crystal  space group  system  theory  remark  result
amorphous SiO2 network averaging 1/6 OH group per Si atom (model stoichiometry Si36O75H6)  -  reaction Si-O + H2O → Si-OH + H-O of one molecule with one Si-O bond, scission of one 1.62 Å bond chosen for its low-energy product, with 4 O around the attacked silicon and 2 Si subtending 152° at the leaving oxygen  rev-vdW-DF2 on r2SCAN+rVV10 geometries  not checked against measurements; the glass is a bond-switching model  energy of the unreacted molecule adjacent to the bond vs. the isolated molecule and guest-free glass -0.73 eV
α-cristobalite SiO2(101) with single silanols (one OH per surface Si) at 4.9 per nm²  -  reaction O-SiMe2(NMe2)* + H → O-SiMe(NMe2)(CH2)* + H2 (hydrogen abstraction by a radical; following O-H* + SiMe2(NMe2)2 → O-SiMe2(NMe2)* + HNMe2; the grafted Si is bonded to one O of the surface), periodic surface cell, 1.63 nm²  r2SCAN+rVV10  not checked against measurements  transition-state energy relative to the adsorbed state 0.30 eV; apparent activation energy (TS relative to the separated reactants) 0.20 eV; reverse activation barrier measured from the adsorbed final state 0.42 eV; overall reaction barrier, maximum energy rise from any state to a subsequent state, including product desorption 0.30 eV
interstitial Cu in amorphous Ru50Ta50  -  optimized from starting points in the largest free-volume pockets, avg. over sites  DFT (r2SCAN)  this method missed its lab check; a learned potential made the glass; single hops understate the barrier to diffusion  smallest single-jump activation barrier 1.16 eV
tetragonal P42/nmc phase of HfO2 with 50% Zr on cation sites, the dopants filling neighbouring cation planes one after another, planes normal to the polar phase's b axis  -  no external stress, supercell composition Hf16Zr16O64  r2SCAN+rVV10  not checked against measurements  K_VRH 202 GPa; shear modulus G (VRH) 76 GPa
diamond cubic silicon  No. 227  interstitial vanadium, energetically preferred configuration in each charge state  DD-r2SCAN  the spin is unsure  defect relaxation volume in charge state +1 at E_F = E_VBM 6.9 Å³; ΔV_rel (q = +1, E_F = E_C) 4.1 Å³; slope of defect formation energy vs. (001) biaxial tensile strain, charge state +1, Fermi level at VBM -54 meV/%; strain coefficient of the formation energy for uniaxial stress along [110], tension positive, charge state q = +1, E_F = VBM -25 meV/%
amorphous HfO2 with 6.7 OH per 100 Å² of surface  -  MoO2Cl2 adsorbed on a full inhibitor layer of trimethoxy(propyl)silane (bound by Si(nPr)(OMe)3 + H* → SiC5H13O2* + CH4O; 2.5 per nm²), less one molecule per cell,, simulation cell cross-section 1.19 nm²  ωB97M-V//r2SCAN+rVV10  not checked against measurements; includes a rearrangement of the surface; one patch of a glass that a learned potential made  adsorption energy for molecular (undissociated) adsorption, negative if favorable -1.52 eV
bond scission in CH3OH* giving CH3* and OH* on C49-TiSi2(021) terminated by Si atoms (lattice constants a < c < b)  -  -  rev-vdW-DF2  not checked against measurements  reaction energy for separately adsorbed reactants and products -2.25 eV
amorphous InGaZnO_x (In/Ga/Zn molar ratio 4/2/3)  -  Zn atom (bonded to 4 O; 3.25 Å from the defect) at an O vacancy holding one H (charge -1; as H on metal; the missing O was bonded to 3 In and 1 Zn; nearest metals In at 2.2 Å, In at 2.2 Å, Zn at 2.3 Å, In at 2.3 Å and Ga at 3.2 Å)  HSE06 on r2SCAN geometries  such values missed their lab check; a learned potential made the glass; it may ionize in a larger cell; metals trap two of the electrons, and in HSE06 such forms are almost never as stable as charge +1  ⁶⁷Zn quadrupole coupling C_Q (eQV_zz/h) 27.3 MHz
a-Al2O3 functionalized with OH at 7.2 groups/nm²  -  surface O atom (bonded to H and Al, and to Mg of the adsorbate; 0.2 Å below the adsorbate-free surface's top heavy atom) beside intact adsorbed MgCp2, coverage = 0.90/nm2  r2SCAN on r2SCAN+rVV10 geometries  one small patch, and a learned potential made the glass; the surface is metastable, as it has a lower form; partly dissociated, with a bond stretched by over 18%; a bond of the surface opens  atoms-in-molecules (AIM) charge on O in the ground state -1.49 e; Bader charge on O in the core-hole state, including the charge of the hole -0.90 e
SiON wet-etch step in which HF cleaves the Si-N bond of the model cluster Si(OSiH3)2(OH)-NHSiH3 in water  -  3 extra explicit H2O, [etchant] = 1 M, associative pathway  LC-ωPBE-D3(BJ)/SMD//B3LYP-D4  this method missed its lab check  free energy of the pre-reaction complex with respect to the isolated reactants at 25 °C 26.1 kJ/mol; relative Gibbs energy of TS1 (Si-F bond forming and H transfer, 25 °C, separated reactants taken as zero) 56.2 kJ/mol; free-energy difference at 25 °C (first intermediate, an adduct, minus separated reactants) 49.1 kJ/mol; ΔG(separated reactants → adduct Int2) at 25 °C 0.5 kJ/mol; ΔG(separated reactants → Si-N cleavage TS3) at 25 °C 9.7 kJ/mol; Gibbs energy ΔG of the post-reactive complex relative to the reactants at infinite separation (25 °C) -16.4 kJ/mol
pristine (111) facet of Cu  -  ordered monolayer of the phosphonic acid C10H6F17O3P (R-PO(OH)2 → RPO3H* + ½ H2, R = 1H,1H,2H,2H-perfluorodecyl), 2-molecule cell, 3.64 molecules/nm²  r2SCAN+rVV10 on rev-vdW-DF2 geometries  this kind of calculation missed its lab check; such changes were mostly too negative  work function difference (coated minus uncoated) 0.45 eV
pre-reaction complex of the gas-phase ligand exchange SiH3N(CH3)2 + AlI3 → SiH2IN(CH3)2 + AlHI2  -  singlet state  PW6B95-D3(BJ)//ωB97X-D3(BJ)  not checked against measurements  H(298 K) − ΣH(free reactants, 298 K) -143.7 kJ/mol
amorphous InGaZnO_x (In/Ga/Zn molar ratio 2/1/2)  -  In atom (bonded to 5 O at 2.11 to 2.33 Å), pristine, quenched model 1  DFT (r2SCAN)  such values missed their lab check, which had only other elements; a learned potential made the glass  ¹¹⁵In NMR quadrupolar coupling parameter C_Q 160 MHz; EFG asymmetry parameter η 0.46
*AlClI → *AlCl + *I on the Al/Sc-terminated Al3Sc(111) facet  -  -  optB88-vdW//rev-vdW-DF2  this method puts whole depositions too far uphill  reaction energy for separately adsorbed reactants and products -0.20 eV
reaction of NiCl* with H* forming Ni* and HCl* on Ni(111)  -  -  harmonic transition-state theory on optB88-vdW//rev-vdW-DF2  the same calculation in rev-vdW-DF2 missed its lab check on barriers; probably too high; only an estimate, as no saddle converged  base-10 logarithm of the per-site forward rate constant in s⁻¹ at 200 °C and unit coverages -3.0; base-10 logarithm of the per-site forward rate constant in s⁻¹ at 300 °C and unit coverages 0.3; base-10 logarithm of the per-site forward rate constant in s⁻¹ at 400 °C and unit coverages 2.6
bare Co(0001)  -  reaction Hf(NO3)4 → HfN4O12* (with its ring open), 0.84 nm² cell  RPBE//r2SCAN+rVV10  r2SCAN+rVV10 missed its lab check on barriers; a lower path may exist; a lower, reacted state exists  ΔE‡ (from the adsorbed state) 0.04 eV